First-principles data

AgAlGeSe4 (I-4) was studied in PET-OMAD-S (machine-learned potential), where its shear modulus (Hill average) equals 19.89 GPa, its Young's modulus (Hill average) equals 50.27 GPa, its elastic constant C11 equals 50.56 GPa, its elastic constant C12 equals 23.85 GPa, its elastic constant C13 equals 28.78 GPa and its elastic constant C33 equals 56.51 GPa.

Within PET-OMat-S (machine-learned potential), rhombohedral ordered La2AgIn0.5Ga0.5 (R-3m) is found to have a shear modulus (Hill average) of 13.79 GPa, a Young's modulus (Hill average) of 37.68 GPa, an elastic constant C11 of 67.77 GPa, an elastic constant C12 of 42.11 GPa, an elastic constant C13 of 30.25 GPa and an elastic constant C33 of 80.37 GPa.